We ran r²SCAN on SrPd<sub>3</sub>Rh<sub>4</sub>O<sub>12</sub> (#204) and found that its bulk modulus is 231 GPa.